formula & functional & remark & log10[k∞(200 °C)/s⁻¹] & log10[k∞(300 °C)/s⁻¹] & log10[k∞(400 °C)/s⁻¹] \\
\hline
gas-phase reaction GaH2(OEt) → GaH2(OH) + C2H4 & transition-state theory on ωB97M-V//PBE0-D3(BJ) & not checked against measurements & -15.8 & -10.7 & -7.1 \\
gas-phase reaction Ti(NMe2)4 → TiH(NMe2)3 + MeN=CH2 & transition-state theory on CCSD(T)//PBE0-D3(BJ) & not checked against measurements & -8.9 & -5.0 & -2.3 \\
the gas-phase reaction Si(iBu)Cl3 → SiHCl3 + Me2C=CH2 & transition-state theory on CCSD(T)//PBE0-D3(BJ) & not checked against measurements & -20.2 & -14.4 & -10.3 \\
gas-phase reaction TiCl3(NEtMe) → TiHCl3 + MeN=CHMe & transition-state theory on PBE0-D3(BJ) & not checked against measurements; the saddle lies below the separated products & -10.1 & -6.0 & -3.1 \\
gas-phase reaction Ga(OtBu) → Ga(OH) + Me2C=CH2 & transition-state theory on r2SCAN-D4//PBE0-D3(BJ) & not checked against measurements & -12.5 & -7.9 & -4.7 \\
gas-phase reaction GeH3(SMe) → GeH2 + MeSH & transition-state theory on ωB97M-V//PBE0-D3(BJ) & not checked against measurements & -9.1 & -5.1 & -2.3 \\
gas-phase reaction AlH2Et → AlH + C2H6 & transition-state theory on r2SCAN-D4//PBE0-D3(BJ) & not checked against measurements & -11.6 & -7.3 & -4.3 \\
gas-phase reaction AsH2(NEtMe) → AsH + HNEtMe & transition-state theory on r2SCAN-D4//PBE0-D3(BJ) & not checked against measurements; the products need a change of spin & -4.7 & -1.6 & 0.6 \\